DFT results

According to PBEsol, with HSE06's band energies, 2H-MoS₂ (carriers: electrons) has an electron mobility from full matrix elements, along the best axis of 290 cm²/(V s), an electron mobility in the basal plane, where the crystal is tetragonal, trigonal or hexagonal of 290 cm²/(V s), an electron mobility along c, where the crystal is tetragonal, trigonal or hexagonal of 1 cm²/(V s), a weighted electron mobility of 700 cm²/(V s), a momentum relaxation time of electrons of 71 fs and a size of the Seebeck coefficient with 10¹⁸ electrons per cm³, by that model of 530 μV/K.

At the PBEsol, with HSE06's band energies level, columbite TiO₂ (carriers: both) shows an electron mobility from full matrix elements, along the best axis of 10 cm²/(V s), a weighted electron mobility, the mobility times the density-of-states mass to the power 3/2 of 100 cm²/(V s), a momentum relaxation time of electrons of 12 fs, a size of the Seebeck coefficient with 10¹⁸ electrons per cm³, by that model of 690 μV/K, an electrons' density-of-states mass on HSE06's bands of 5.51 mₑ and a holes' density-of-states mass on HSE06's bands of 2.13 mₑ.

According to PBEsol, with HSE06's band energies, BeAl₂C₂ (space group P4̄m2) (carriers: electrons) has an electron mobility from full matrix elements, along the best axis of 780 cm²/(V s), an electron mobility in the basal plane, where the crystal is tetragonal, trigonal or hexagonal of 500 cm²/(V s), an electron mobility along c, where the crystal is tetragonal, trigonal or hexagonal of 780 cm²/(V s), a weighted electron mobility, the mobility times the density-of-states mass to the power 3/2 of 300 cm²/(V s), a momentum relaxation time of electrons of 120 fs and a size of the Seebeck coefficient with 10¹⁸ electrons per cm³, by that model of 380 μV/K.

According to PBEsol, with HSE06's band energies, BaSn₂Te₃ (space group P3̄m1) (carriers: both) has an electron mobility from full matrix elements, along the best axis of 280 cm²/(V s), an electron mobility in the basal plane, where the crystal is tetragonal, trigonal or hexagonal of 280 cm²/(V s), an electron mobility along c, where the crystal is tetragonal, trigonal or hexagonal of 83 cm²/(V s), a weighted electron mobility, the mobility times the density-of-states mass to the power 3/2 of 26 cm²/(V s), a momentum relaxation time of electrons of 25 fs and a size of the Seebeck coefficient with 10¹⁸ electrons per cm³, by that model of 300 μV/K.

At the PBEsol, with HSE06's band energies level, corundum-type Ga₂O₃ (carriers: electrons) shows an electron mobility from full matrix elements, along the best axis of 430 cm²/(V s), an electron mobility in the basal plane, where the crystal is tetragonal, trigonal or hexagonal of 430 cm²/(V s), an electron mobility along c, where the crystal is tetragonal, trigonal or hexagonal of 380 cm²/(V s), a weighted electron mobility, the mobility times the density-of-states mass to the power 3/2 of 55 cm²/(V s), a momentum relaxation time of electrons of 63 fs and a size of the Seebeck coefficient with 10¹⁸ electrons per cm³, by that model of 270 μV/K.

At the PBEsol, with HSE06's band energies level, ordered Sn₀.₅Ge₀.₅Br₄ (space group F4̄3m) (carriers: electrons) shows an electron mobility from full matrix elements, along the best axis of 77 cm²/(V s), a weighted electron mobility, the mobility times the density-of-states mass to the power 3/2 of 19 cm²/(V s), a momentum relaxation time of electrons of 18 fs, a size of the Seebeck coefficient with 10¹⁸ electrons per cm³, by that model of 330 μV/K, an acoustic phonons' share of the electrons' resistance, to the nearest 5% of 20 % and an electrons' density-of-states mass on HSE06's bands of 0.39 mₑ.

At the PBEsol, with HSE06's band energies level, Rb₂O₂ (space group Immm) (carriers: electrons) shows an electron mobility from full matrix elements, along the best axis of 20 cm²/(V s), a weighted electron mobility, the mobility times the density-of-states mass to the power 3/2 of 23 cm²/(V s), a momentum relaxation time of electrons of 7 fs, a size of the Seebeck coefficient with 10¹⁸ electrons per cm³, by that model of 460 μV/K, an acoustic phonons' share of the electrons' resistance, to the nearest 5% of 0.00 % and an electrons' density-of-states mass on HSE06's bands of 1.21 mₑ.

At the PBEsol, with HSE06's band energies level, Cd3BeTe4 (space group I-42m) (carriers: electrons) shows an electron mobility from full matrix elements, along the best axis of 970 cm²/(V s), an electron mobility in the basal plane, where the crystal is tetragonal, trigonal or hexagonal of 970 cm²/(V s), an electron mobility along c, where the crystal is tetragonal, trigonal or hexagonal of 890 cm²/(V s), a weighted electron mobility, the mobility times the density-of-states mass to the power 3/2 of 42 cm²/(V s), a momentum relaxation time of electrons of 72 fs and a size of the Seebeck coefficient with 10¹⁸ electrons per cm³, by that model of 220 μV/K.